- orthorhombic BaSn2Bi in Cmcm: r2SCAN+rVV10 resistivity times mean free path along worst axis 50.5 ×10⁻¹⁶ Ω m²
- monoclinic KNiAl2(PO4)3·2H2O in C2/c: r2SCAN+U shifted to the HSE06 gap onset of direct absorption at 1 per μm 6.09 eV, calculated onset above band gap 0.04 eV, onset of direct absorption at 10 per μm 8.55 eV, direct absorption at 589 nm 0.00 per μm, efficiency of an ideal solar cell 0.5 μm thick by direct absorption 0.0 %